Simulation summary

## h-BN in No. 194, nearest-neighbor H_i–V_N pair, at the measured lattice, charge +1, spin 1/2, about Cs symmetry, nucleus: B with 2 N at 1.39 to 1.40 Å, with the most spin, mean of 2 alike
DD-PBE0 on HSE06 geometries results
remark: this charge is never the stable one
isotropic ¹¹B hyperfine coupling a: 148 MHz
axial ¹¹B hyperfine coupling b (A∥ = a + 2b): 17.7 MHz
quadrupole coupling eQVzz/h of ¹¹B: -4.20 MHz
net spin on the atom (in its Voronoi cell): 0.309 electrons

## non-crystalline In–Ga–Zn oxide with [In]:[Ga]:[Zn] = 3:1:2, O atom (bonded to 1 In, 1 Ga and 1 Zn; 2.89 Å from the defect) at an O vacancy holding one H (charge +1; as H on metal; the missing O was bonded to 4 In; nearest metals In at 2.0 Å, In at 2.3 Å, In at 2.4 Å, In at 2.4 Å and In at 3.4 Å)
HSE06 on r2SCAN geometries results
remark: such values missed their lab check; a learned potential made the glass; the structure isn't a minimum in HSE06; includes a lasting rearrangement of the glass; the sign means little, as η is near 1
quadrupole coupling C_Q of ¹⁷O: 2.80 MHz

## D019 Cd3Mg, relaxed using the r2SCAN functional
HSE06 results
ballistic conductance per area (across the (0001) plane): 0.538 ×10¹⁵ S/m²
ballistic conductance per area (across the (10-10) plane): 0.536 ×10¹⁵ S/m²
ballistic conductance per area (across the (11-20) plane): 0.548 ×10¹⁵ S/m²
ballistic conductance per area (across the (10-11) plane): 0.559 ×10¹⁵ S/m²

## one H2 molecule on free-standing monolayer 1H-MoS2 with one S vacancy in the upper face
HSE06-D3(BJ) on r2SCAN+rVV10 geometries results
remark: r2SCAN+rVV10 missed its lab check on the few such cases measured; the molecule can also react with the sheet
adsorption energy (in its physisorption well on the upper side, negative if bound): -0.109 eV

## gaseous Mo(iPrCp)⁺, triplet, rearranged, cation of: (isopropylcyclopentadienyl)molybdenum
ωB97X-D3(BJ) results
Hirshfeld charge on the Mo atom: 0.63 e
Hirshfeld spin population on the Mo atom: 1.78

## surface reaction AlH3F* + TiF3* → TiHF3* + AlH2F* on the Al-terminated γ-TiAl(110) surface
optB88-vdW//rev-vdW-DF2 results
remark: this method puts whole depositions too far uphill; a bond is so stretched that an adsorbate may be little more than its pieces
reaction energy (each species adsorbed separately): -0.23 eV

## the gas-phase reaction SiEtCl3 → SiCl3 + Et
PBE0-D3(BJ) results
bond dissociation enthalpy at 298 K: 362.2 kJ/mol
reaction entropy at 298 K and 1 bar: 189 J/(mol K)

## wurtzite AlN, Sn_Al, total spin moment of 1 μB in the 0 charge state and 0 μB in the -1 charge state
DD-r2SCAN results
remark: one charge is never the lowest (negative U); such values missed their lab check
relaxation energy (charge 0, from the geometry of charge -1): 1.34 eV
relaxation energy (charge -1, from the geometry of charge 0): 1.47 eV

## polar orthorhombic (Pca21) HfO2 with Al on 6.25% of the cation sites and compensating vacancies on 1.56% of the O sites, (001) epitaxial film, biaxial strain of -2%, alloy modelled by one Hf30Al2O63 SQS, spatially uniform switching by oxygen transit through the metal planes, via Pbcm
r2SCAN+rVV10 results
remark: this method missed its lab check; real films switch at far lower fields
intrinsic coercive field from the path's steepest slope (forward): 18.0 MV/cm
intrinsic coercive field from the path's steepest slope (backward): 14.4 MV/cm

## OH-covered a-InGaZnO4 with 6.9 OH nm⁻², reaction O-SiH2(NEt2)* + H2O → O-SiH2(OH)* + HNEt2 (co-reactant's ligand exchange; following O-H* + SiH2(NEt2)2 → O-SiH2(NEt2)* + HNEt2; the grafted Si is bonded to one O of the surface), slab model with a 1.16 nm² lateral cell
r2SCAN+rVV10 results
remark: one patch of a glass that a learned potential made
length of the new Si-O bond in the product: 1.67 Å
length of the new H-O bond in the product: 0.97 Å

## alpha-quartz SiO2 in No. 154, nearest-neighbor V_O–Mg_Si pair, energetically preferred configuration in each charge state
DD-r2SCAN results
remark: not checked against measurements
relaxation volume (charge -2, Fermi level at the valence band top): 11.9 Å³
relaxation volume (charge -2, Fermi level at the conduction band bottom): -29.4 Å³
slope of the formation energy with tensile biaxial strain in the (001) plane (charge -2, Fermi level at the valence band top): -58 meV/%
slope of the formation energy with tensile strain under uniaxial stress along [100] (charge -2, Fermi level at the valence band top, minimum over orientations): -40 meV/%
slope of the formation energy with tensile strain under uniaxial stress along [100] (charge -2, Fermi level at the valence band top, maximum over orientations): -7 meV/%

## rutile SnO2, In_Sn, q = -1, defect density 1×10²⁰ cm⁻³, without phonon-carrier scattering
r2SCAN + T-matrix and Boltzmann transport results
remark: this method missed its lab check on dopants that give free carriers
mean phonon-defect scattering rate from the mass change alone (1.5 THz): 0.00094 ns⁻¹
mean phonon-defect scattering rate from the mass change alone (2 THz): 0.0035 ns⁻¹
mean phonon-defect scattering rate from the mass change alone (3 THz): 0.034 ns⁻¹
mean phonon-defect scattering rate from the mass change alone (4 THz): 0.16 ns⁻¹
mean phonon-defect scattering rate from the mass change alone (6 THz): 0.18 ns⁻¹
mean phonon-defect scattering rate from the mass change alone (8 THz): 0.11 ns⁻¹

## bare Mo(110) slab, In atom (in C2H6In; bonded to 2 C, and to 4 Mo of the surface) of the adsorbed product of the step InMe3 → InMe2* + Me*, surface coverage 0.89 nm⁻²
r2SCAN ΔSCF on r2SCAN+rVV10 geometries results
remark: its lab check passed, but had no case like this; its calibration, in a metal, may not carry over; the product may have lower forms
core-level In 3d5/2 binding energy (from the Fermi level, calibrated to one measured line): 443.75 eV

## CH3C(CH)C(CH2)(CH3)O on the (0001) surface of ruthenium
optB88-vdW//rev-vdW-DF2 results
remark: the same calculation in rev-vdW-DF2 missed its lab check
formation energy (against CH4(g), H2O(g) and H2(g)): 4.38 eV

## Al in No. 225, (111) cleavage with Ir replacing Al atoms at the fracture plane, Γ_Ir = 3.63 nm⁻² (1 per 4 primitive 2D cells), cell charge q = 0, cleaved between atomic planes spaced by 2.30 Å
RPBE on rescaled r2SCAN geometries results
remark: not checked against measurements
change in the rigid work of separation per Ir atom (from the pure crystal's): 0.56 eV
peak traction (in rigid separation, estimated at r2SCAN's peak opening): 13.6 GPa
relative change in the peak traction (from the pure crystal's, estimated at r2SCAN's peak opening): 26.2 %

## TaC in Fm-3m, dissolved Ni, rich limits set by the pure elements or spontaneous vacancies, ignoring other compounds
PBEsol on r2SCAN geometries results
remark: the same calculation in r2SCAN missed its lab check; this route is in doubt
equilibrium activation energy of diffusion by Ta vacancies, from its most stable site (Ta-rich): 8.35 eV
equilibrium activation energy of diffusion by Ta vacancies, from its most stable site (C-rich): 7.06 eV

## gas-phase reaction WO2(OiPr)2 → WO2H(OiPr) + Me2CO
r2SCAN-D4//PBE0-D3(BJ) results
remark: not checked against measurements
reaction enthalpy at 298 K: 175.9 kJ/mol

## Al-doped brookite TiO2 (2 Al on Ti sites and 1 oxygen vacancy per 8 f.u.), single quasirandom atomic arrangement, relaxed to σij = 0
LDA results
remark: the same calculation in r2SCAN+rVV10 missed its lab check; these methods wrongly put other TiO2 phases below rutile; the brookite cell's phonons weren't tested
energy relative to the rutile phase: -30.2 meV per formula unit

## MgAg2In in Fm-3m, r2SCAN structure
LAK results
remark: the lattice has imaginary phonons at 295 K in one or more functionals
ballistic conductance per area (across the (001) plane): 0.605 ×10¹⁵ S/m²
ballistic conductance per area (across the (110) plane): 0.602 ×10¹⁵ S/m²
ballistic conductance per area (across the (111) plane): 0.630 ×10¹⁵ S/m²

## vapor-phase ligand metathesis of SiH(CH3)3 with AlCl3 giving SiHCl(CH3)2 and Al(CH3)Cl2
transition-state theory with Eckart tunneling on PBE0-D3(BJ)//ωB97X-D3(BJ) results
remark: not checked against measurements
log10 of the rate constant in cm³ molecule⁻¹ s⁻¹ (100 °C, high-pressure limit): -28.7
log10 of the rate constant in cm³ molecule⁻¹ s⁻¹ (200 °C, high-pressure limit): -25.7
log10 of the rate constant in cm³ molecule⁻¹ s⁻¹ (300 °C, high-pressure limit): -23.8
log10 of the rate constant in cm³ molecule⁻¹ s⁻¹ (400 °C, high-pressure limit): -22.4

## F-43m SiGe host with indium incorporated at 3.7% of the silicon lattice positions (8.7×10²⁰ cm⁻³), ordered alloy, periodically repeated neutral dopants, lattice constants fixed at the undoped r2SCAN values, no SOC
HSE06 on r2SCAN geometries results
remark: not checked against measurements
Fermi level below the valence band edge (undoped host with as many holes in jellium): 0.334 eV

## organosilicate glass (SiCOH) with 25% of its bridges as Si-CH2-Si (Si32C16O48H32 model), reaction Si-C + HF → Si-F + H-C of one molecule with one Si-C bond, minimum encountered when sampling such bonds
r2SCAN on r2SCAN+rVV10 geometries results
remark: barely checked against measurements; the glass is a bond-switching model; probably about 0.2 eV too low, to judge by coupled cluster on molecules
transition-state energy (relative to the free gas and the empty glass): 1.19 eV

## Pt4La3 in No. 148, relaxed using the r2SCAN functional
r2SCAN + Boltzmann transport with a constant mean free path results
remark: not checked against measurements
transverse orbital magnetoresistance Δρ/ρ (averaged over three axes, with field times mean free path at 100 T nm): 3.3 %
transverse orbital magnetoresistance Δρ/ρ (averaged over three axes, with field times mean free path at 1000 T nm): 83 %
longitudinal orbital magnetoresistance Δρ/ρ (averaged over three axes, with field times mean free path at 100 T nm): 1.8 %
longitudinal orbital magnetoresistance Δρ/ρ (averaged over three axes, with field times mean free path at 1000 T nm): 35 %

## aqueous [Ga(C4H4O6)(H2O)4]⁺, octahedral, singlet, ligand bound by 1 alcohol O and 1 carboxyl O, protonated at alcohol O and carboxyl O; ligand, in any protonation state: L-tartrate
B3LYP-D4/C-PCM with no outer waters results
O-H bond length of the most positive H: 0.974 Å
zero-point energy: 509.2 kJ/mol
coordination number of Ga: 6

## pristine wurtzite ZnO(10-10), ligand transfer O* + COF2 → O-COF* + F*, which hands F to a top Zn atom (originally bonded to 3 O), periodic surface cell, 1.34 nm² in area
ωB97M-V//r2SCAN+rVV10 results
remark: not checked against measurements
adsorption energy before reaction (negative if bound): -1.53 eV
reaction energy (from the separated reactants to the product): -2.46 eV

## diamond cubic Si in Fd-3m, Zn on Si's site next to Zn on Si's site, charge 0, spin 1, about D3d symmetry, nucleus: Si with 4 Si at 2.36 Å, 2.36 Å from the atom with the most spin, mean of 6 alike
HSE06 results
remark: the ground state is unsure; probably depends on the cell's size; the isotropic part lacks core polarization
principal ²⁹Si hyperfine value (smallest in size): -0.39 MHz
principal ²⁹Si hyperfine value (middle in size): 1.24 MHz
principal ²⁹Si hyperfine value (largest in size): 1.74 MHz

## bixbyite In2O3 in Ia-3, Na on In's site, charge -2, on the In site with 6 O at 2.18 Å, atom: In with 6 O at 2.12 to 2.28 Å, 3.3 Å from the defect
HSE06 ΔSCF on r2SCAN geometries results
remark: such values missed their lab check, which had only other elements
core-level In 3d binding-energy shift (relative to the same site in the perfect crystal): -0.87 eV
core-level In 3d binding-energy shift (relative to the mean over In's sites in the perfect crystal): -0.86 eV

## AlAs in No. 216, APB on (110), one fault every 30 Å, translated parallel to the plane from the ideal position, stretched 2% along both in-plane axes
TASK on r2SCAN geometries results
remark: not checked against measurements
calculated band gap narrowing: 0.683 eV
valence band edge relative to the perfect crystal's: 0.579 eV
conduction band edge relative to the perfect crystal's: -0.104 eV

## non-crystalline In–Ga–Zn oxide with [In]:[Ga]:[Zn] = 1:3:2, Ga atom (bonded to 5 O; 3.95 Å from the defect) at interstitial H (charge -1; as H on metal; nearest metals In at 1.8 Å, Ga at 2.7 Å, Ga at 2.7 Å, Zn at 2.8 Å and Zn at 2.9 Å)
HSE06 on r2SCAN geometries results
remark: such values missed their lab check; a learned potential made the glass; usually not the lowest form at this charge
quadrupole coupling C_Q of ⁷¹Ga: 23.6 MHz

## clean Cu(111) vs. amorphous Al2O3 with 7.2 OH/nm², initial uptake of dichlorobis(cyclopentadienyl)hafnium with no inhibitor, 10 Pa precursor partial pressure
transition-state theory on optB88-vdW//r2SCAN+rVV10 (no better than guessing on published processes) results
remark: r2SCAN+rVV10 missed its lab check on sticking probabilities; first steps on ideal surfaces, not a film's selectivity; one patch of a glass that a learned potential made; the limits are for a further step that takes 1 s or no time; the slab has a lower form; this approach missed its lab check on selectivity; uptake on Cu(111) may be too high
lower limit of log10 of the uptake rate on Cu(111) over that on Al2O3 (150 °C): -9.2
lower limit of log10 of the uptake rate on Cu(111) over that on Al2O3 (250 °C): -10.7
lower limit of log10 of the uptake rate on Cu(111) over that on Al2O3 (350 °C): -9.9
upper limit of log10 of the uptake rate on Cu(111) over that on Al2O3 (150 °C): -2.0
upper limit of log10 of the uptake rate on Cu(111) over that on Al2O3 (250 °C): -2.6
upper limit of log10 of the uptake rate on Cu(111) over that on Al2O3 (350 °C): -3.0

## OH-covered Cu2O(100) (5.6 bridging OH per nm²), a model for native Cu oxide, reaction EtOH → OEt* + H* (by O-H scission; EtOH = ethanol), 1.43 nm² of surface per supercell
optB88-vdW//r2SCAN+rVV10 results
remark: not checked against measurements
reaction energy (from the separated reactants to the adsorbed products, with the surface annealed): -0.79 eV

## elementary step CH3N* + * → CH2N* + H* on Mo5Si3(110) with Si termination
rev-vdW-DF2 results
remark: not checked against measurements
reaction energy (each species adsorbed separately): 0.28 eV